First-principles data

| crystal | space group | system | functional | instantaneous m<sub>loc</sub> along one axis (DMFT, frontier bands) [Bohr magnetons] |
|---|---|---|---|---|
| orthorhombic CuO<sub>2</sub> | Pbca, No. 61 | bands: r2scan, kelvin: 600 | r2SCAN+DMFT on the frontier bands at 600 K | 0.99 |
| CuAl<sub>2</sub>O<sub>4</sub> spinel | - | bands: r2scan, kelvin: 600 | r2SCAN+DMFT on the frontier bands at 600 K | 1 |